Calculated properties

Q: What does hybrid DFT (HSE06) give for TiIr₂ intermetallic (space group Fd3̄m)?
A: The isotropic aggregate VS is 3.010 km/s and the ΘD (elastic) is 400.5 K.

Task: estimate the DFT (PBEsol) result for manganese ruthenium gallium nitride (Mn₂RuGaN) (space group P4/mmm).
Answer: mean density of states in a window of roughly ±0.2 eV centred on EF 0.694 states/eV per atom, near-EF spin polarization -21.31 % and maximum site-projected spin moment 1.359 μ_B

Task: estimate the hybrid DFT (HSE06) result for Pt₃Tl₂SeS (space group R3m).
Answer: calculated VBM–CBM gap 0.00 eV

Task: estimate the optB88-vdW result for MnPt₉Au₂ intermetallic (space group P4/mmm) (+0.75% (100) biaxial strain).
Answer: mean density of states in a window of roughly ±0.4 eV centred on EF 0.950 states/eV per atom, near-EF spin polarization 6.61 % and maximum site-projected spin moment 3.659 μ_B